First-principles data

1. ordered GaSb0.25As0.75 (space group Cm, No. 8), -1.5% uniaxial strain along [001]: N12 energy relative to the unstrained cell 1.883 meV/atom, uniaxial stress, positive in tension -1.508 GPa
2. bismuth(III) selenide (Bi2Se3) (space group P31c, No. 159), +1% biaxial strain in the (10-10) plane: GFN1-xTB (tight binding) energy relative to the unstrained cell 1.183 meV/atom, mean in-plane stress, positive in tension 0.720 GPa
3. Co3CuNi4 (space group Cm, No. 8), +1.5% biaxial strain in the (001) plane: MACE-MPA-0 (machine-learned potential) energy relative to the unstrained cell 6.012 meV/atom, mean in-plane stress, positive in tension 5.630 GPa
4. Sn4Ge2Se3Te3 (space group P2/m, No. 10), +1% biaxial strain in the (001) plane, other dimensions held: GGA-PBEsol energy relative to the unstrained cell 1.822 meV/atom, mean in-plane stress, positive in tension 1.141 GPa
5. rhombohedral graphite (carbon), +1.5% uniaxial strain along [11-20], other dimensions held: r2SCAN+rVV10 energy relative to the unstrained cell 6.452 meV/atom, uniaxial stress, positive in tension 15.86 GPa
6. ordered Hf1.5Zr0.5Ni2GaSb (space group C2, No. 5), +2.4% uniaxial strain along [001], other dimensions held: r²SCAN energy relative to the unstrained cell 7.587 meV/atom, uniaxial stress, positive in tension 5.727 GPa
7. SrCoPdO6 (space group P-31m, No. 162), +2% uniaxial strain along [0001], other dimensions held: r²SCAN (remark: doubtful) energy relative to the unstrained cell 1.554 meV/atom
8. Ni3PdPt4Pb4 (space group I4mm), +3% biaxial strain in the (100) plane, other dimensions held: PET-OMat-S (machine-learned potential) energy relative to the unstrained cell 19.68 meV/atom, mean in-plane stress, positive in tension 5.176 GPa
9. SrNiCuSi (space group P63mc, No. 186), +1.6% uniaxial strain along [11-20]: MACE-MPA-0 (machine-learned potential) energy relative to the unstrained cell 2.189 meV/atom, uniaxial stress, positive in tension 2.254 GPa
10. Hg3Bi2S2Cl8 (space group C2/m), +1.6% biaxial strain in the (100) plane, other dimensions held: PET-MAD-S 1.6+D3(BJ) (machine-learned potential) energy relative to the unstrained cell 2.669 meV/atom, mean in-plane stress, positive in tension 0.962 GPa
11. Y2Au3Si (space group Pmm2), +1.5% biaxial strain in the (100) plane, other dimensions held: r²SCAN (remark: doubtful) energy relative to the unstrained cell 9.185 meV/atom
12. Co5Pd2Ni5 (space group C2/m, No. 12), -3% biaxial strain in the (010) plane: PET-OMat-S (machine-learned potential) energy relative to the unstrained cell 17.66 meV/atom, mean in-plane stress, positive in tension -8.790 GPa